DFT results

formula & space group & case & method & remark & result \\
\hline
rhombohedral aluminium carbide & - & Pr replacing Al, growth environment most conducive to this defect, lattice site 6c (0, 0, 0.29) & r2SCAN with HSE06 band edges & - & defect formation energy at mid-gap 3.00 eV \\
cesium tetrachlorogallate (001) & Pnma, orthorhombic & top layer Cl, then Cl and CsCl2, from the bulk band edges & r2SCAN+rVV10 & - & electron affinity 2.9 eV \\
Ti5CuSb2 & I4/mcm & (110) surface, ending in half a plane of Ti2Sb2 over 2 Ti & r2SCAN & - & E_vac − E_F 4.2 eV \\
beta-tellurium dioxide (106) & - & top layer 0.5 O (out of TeO), then Te0.5O0.5 (out of TeO2), half a plane of O, 0.5 O (out of TeO2), 0.5 Te (out of TeO), half a plane of TeO, half a plane of TeO2, half a plane of O, half a plane of O, half a plane of TeO2, half a plane of TeO, Te0.5O (out of TeO), TeO1.5 (out of TeO2), O, half a plane of O, Te0.5O1.5 (out of TeO2), TeO0.5 (out of TeO) and TeO, from the bulk band edges & r2SCAN+rVV10 & - & electron affinity 3.6 eV \\
dicalcium aluminate & Fmmm, orthorhombic & antisite Ca on the Al sublattice, Wyckoff site 8g, x = 0.32, y = 0, z = 0 & r2SCAN with HSE06 band edges & further charges may be stable & number of unpaired electrons per defect of charge 0 1; number of unpaired electrons per defect of charge -1 0.00 \\
Wadsley–Roth Nb9O21(PO4) & I-4, tetragonal & interstitial Nb & HSE06 & By its imaginary polar vibration the perfect crystal would distort at 0 K, and these numbers are for the undistorted form & charge-state transition level (+4/+5) referenced to the VBM 3.01 eV; charge-state transition level (+4/+5) under the CBM 0.67 eV; charge-state transition level (+3/+4) referenced to the VBM 3.61 eV; charge-state transition level (+3/+4) under the CBM 0.08 eV \\
BaAu2P4 (013) & Fddd, orthorhombic & top layer P, then P and BaAu2 & r2SCAN & - & directionally averaged tensile surface stress 0.4 N/m \\
calcium metaniobate & Pbcn, orthorhombic & neutral missing Ca atom, calcium chemical potential at its upper limit & r2SCAN & - & defect formation energy 11.2 eV \\
(Ga0.9375Lu0.0625)2O3 & C2/m, monoclinic & configurationally random alloy & r2SCAN & - & V/N 11 Å^3/atom \\
ZnMn2S4 (100) & Fd-3m, cubic & top layer Zn, then Mn2S2 & r2SCAN & - & E_vac − E_F 5.8 eV \\
ferroelectric orthorhombic zirconium oxide & - & C replacing O, at (0.13, 0.43, 0.36), Wyckoff 4a & DD-RSH-CAM & further charges may be stable & charge-state transition level (-2/0) referenced to the VBM 3.85 eV; charge-state transition level (-2/0) under the CBM 2.60 eV \\
TaNb3Ru4 (001) & P4/mmm, tetragonal & top layer half a plane of Ru, then Nb and, on the other side, top layer half a plane of Ru, then Nb, Ru and Ta & r2SCAN & - & averaged surface energy E_surf 2.61 J m⁻²; mean tensile surface stress τ (in-plane average) 1.1 N/m \\
InAlN2 & I-42d, tetragonal & antisite N on the In sublattice, in equilibrium with the host's decomposition products & r2SCAN with HSE06 band edges & - & formation energy at the VBM for charge state +2 4.93 eV; formation energy at the VBM for charge state +1 5.72 eV; formation energy at the VBM for charge state 0 7.26 eV; formation energy at the VBM for charge state -1 9.50 eV; formation energy at the VBM for charge state -2 13.00 eV \\
BaAg2O2 (101) & I4_1/amd, tetragonal & top layer half a plane of Ag, then BaO & r2SCAN & - & occupied surface-state energy relative to the VBM 0.31 eV; unoccupied surface-state position below the conduction band edge 0.37 eV; directionally averaged tensile surface stress 0.4 N/m \\
YPtAl (101) & Pnma, orthorhombic & top layer YPt, then Y & r2SCAN & - & E_vac − E_F 3.1 eV \\
α-stannous oxide & - & In replacing Sn & HSE06 & - & charge-state transition level (-1/0) referenced to the VBM 0.11 eV; charge-state transition level (-1/0) under the CBM 0.20 eV \\